First-principles data

When H₂S on alpha-cristobalite SiO₂(101) bearing 4.9 surface Si-H bonds per nm² (adsorbed as the whole molecule, 0.61 per square nanometre) is calculated with CCSD(T)-corrected RPA+rSE//r²SCAN+rVV10 (remark: not checked against measurements), the adsorption energy (negative if bound) is -0.20 eV.
We ran HSE06-D3//r²SCAN+rVV10 on HNEtMe adsorbed on hydroxylated α-Al2O3(0001), with 15.3 bridging OH per nm² (adsorbed as the whole molecule, 0.73 per square nanometre) (remark: not checked against measurements) and found that its adsorption energy (negative if bound) is -0.72 eV.
When CH₃ surface species on an MoSi₂(112) slab (tetragonal, Si-terminated) is calculated with r²SCAN+rVV10//rev-vdW-DF2 (remark: the same calculation in rev-vdW-DF2 missed its lab check), the adsorption energy (negative if bound) is -2.80 eV and the formation energy (against CH4(g) and H2(g)) is -0.45 eV.
When HCl adsorbed on Ge(111), with one H on each top Ge atom (coverage 0.80 per nm², intact) is calculated with ωB97M-V//r²SCAN+rVV10 (remark: not checked against measurements), the adsorption energy (negative if bound) is -0.13 eV.
We ran HSE06-D3//r²SCAN+rVV10 on HNEt2 adsorbed on hydroxylated monoclinic HfO2(-111), with 2.3 terminal OH and 2.3 bridging OH per nm² (adsorbed as the whole molecule, 0.76 per square nanometre) (remark: not checked against measurements) and found that its adsorption energy (negative if bound) is -1.55 eV.
We ran RPA+rSE@PBEsol//r²SCAN+rVV10 on acetylacetone (enol) adsorbed on bare Si(100), with buckled dimers (p(2×2)) (adsorbed as the whole molecule, 0.85 per square nanometre) (remark: the same calculation in CCSD(T)-corrected RPA+rSE missed its lab check; at best metastable, as a reacted form is lower in r2SCAN+rVV10) and found that its adsorption energy (negative if bound) is -2.66 eV.
We ran rev-vdW-DF2 on TaI4 adsorbed on N-terminated ε-TaN(10-11) (remark: this method missed its lab check; some starts fell apart, so it may be short-lived) and found that its adsorption energy (negative if bound) is -5.47 eV and its formation energy (against Ta(s), HI(g) and H2(g)) is -7.52 eV.
We ran r²SCAN+rVV10 on N₂O/Mo(110), clean surface (adsorbed as the whole molecule, 0.89 per square nanometre) (remark: this method missed its lab check; a lower site may have been missed; at best metastable, as a reacted form is lower in r2SCAN+rVV10) and found that its adsorption energy (negative if bound) is -2.88 eV.